First-principles data

[PBE] HfZrN2 [P4mm], under biaxial strain of +2% in the (001) plane (remark: doubtful): density of states N(E) averaged over approximately EF ± 0.4 eV = 0.314 states/eV per atom
[PBE] Ge3Si5C4 [Pm], under biaxial strain of -2.4% in the (100) plane: density of states N(E) averaged over approximately EF ± 0.4 eV = 0.189 states/eV per atom, ⟨σ∥⟩ (tension positive) = -4.766 GPa
[LDA] Ni8GeSi7 [Cm]: density of states N(E) averaged over approximately EF ± 0.4 eV = 0.281 states/eV per atom
[WC] TiNbN2 [Imma], lattice fixed to that of ZrNbN2: density of states N(E) averaged over approximately EF ± 0.4 eV = 0.520 states/eV per atom